[LAK ΔSCF on r2SCAN geometries] amorphous InGaZnO4 of low density (5.24 g/cm³), O atom (neighbours Ga at 1.91 Å (which has 4 O), Zn at 1.95 Å (4 O), In at 2.17 Å (5 O)), defect-free, quenched sample 1 (remark: not checked against measurements; a learned potential made the glass): core-level O 1s binding-energy shift (relative to its element's mean in the defect-free film) = 0.35 eV